First-principles data

amorphous Ga68In25Zn7 oxide; DFT (r2SCAN) (remark: a learned potential made the glass); DC dielectric constant: 11.884